Formula  Space group  System  Method  Total spin magnetic moment of the cell [Bohr magnetons]  Largest on-site spin moment [Bohr magnetons]
Bi2O2Se  I4/mmm  Re substituting for Bi, 1 in 18  r2SCAN+rVV10  2  1.632